First-principles data

## Ti3NbC4 [Cmmm]
r²SCAN results
density: 5.66 g/cc
decomposition energy ΔE_d (compound minus competing phases): 1 meV per atom
atomization energy per atom: 7.28 eV per atom
DOS at E_F: 0.22 per eV per atom

## Ti8C2N5 [Immm]
r²SCAN results
density: 5.15 g/cc
decomposition energy ΔE_d (compound minus competing phases): 5 meV per atom
atomization energy per atom: 6.75 eV per atom
DOS at E_F: 0.34 per eV per atom